Calculated properties

Calculations on W_Sc in Al3Sc(111) (Al/Sc-terminated, site depth 2.6 Å) with RPBE on rescaled rev-vdW-DF2 geometries (remark: the same calculation in rev-vdW-DF2 missed its lab check on pure metals) yield an E_f(W_Sc) with respect to solid W and Sc of 1.51 eV and an energy of the impurity at this site relative to the same kind of site 4.9 Å deep (negative means more stable here) of -0.41 eV. Calculations on AlH(N(CH3)2)* decomposition to AlH* and N(CH3)2* over W(110) with harmonic transition-state theory on r²SCAN+rVV10//rev-vdW-DF2 (remark: the same calculation in rev-vdW-DF2 missed its lab check on barriers) yield a lg(k_fwd/s⁻¹) at 200 °C of 6.0, a lg(k_fwd/s⁻¹) at 300 °C of 7.3, a lg(k_fwd/s⁻¹) at 400 °C of 8.3 and a common logarithm of the rate constant of the back reaction in s⁻¹ per site, at 300 °C and unit coverages of 6.3. With rev-vdW-DF2, we obtain for Ti(cyclo[CCHCHCHCH]) adsorbed on Si-terminated C49-TiSi2(021) (axes a < c < b) (remark: this method missed its lab check) an E_f [reference phases: Ti(s), CH4(g), H2(g)] of 3.57 eV. With DFT-HSE06, we obtain for V_O in amorphous In-Ga-Zn-O (In:Ga:Zn = 1:1:4 at. ratio) (averaged over samples) (remark: a learned potential made the glass; not checked against measurements) a long-range migration enthalpy E_m from the ground-state site, q = +2 of 1.58 eV.